formula  space group  case  theory  result
Ca$_3$BN$_3$(110)  P4/mmm, no. 123  12.5-Å-thick slab  PBEsol  ionization potential 2.74 eV
Zr2Ir  I4/mcm  Ag substituting for Ir, 1 in 8  r²SCAN  density of states within about 0.4 eV of the Fermi level 1.061 states/eV per atom